Calculated properties

When the splitting of surface-bound (CH3)3CNH2 into surface-bound CH3C(CH2)(CH3)NH2 and one H adatom on Ru(0001) with C6H5C2H5 preadsorbed at an areal density of 1.3 nm⁻² (1.59 nm² cell, PhEt: ethylbenzene) is calculated with rev-vdW-DF2 (remark: this method missed its lab check on clean surfaces' barriers; any barrier to entering the layer is left out), the transition-state energy referenced to the vapour-phase reactant is -0.52 eV. We ran optB88-vdW//rev-vdW-DF2 on the reaction MoCp2Cl2* → MoCp2Cl* + Cl* on Mo(110) precovered with 3.4 C2H5 per nm² (cell cross-section 1.75 nm^2) (remark: the same calculation in rev-vdW-DF2 missed its lab check on clean surfaces' barriers; any barrier to entering the layer is left out) and found that its transition-state energy referenced to the vapour-phase reactant is -2.05 eV.